According to MS-PBEl, the (110) surface of WRh (space group P4/mmm) (5.8 Å film) has a WF of 4.56 eV.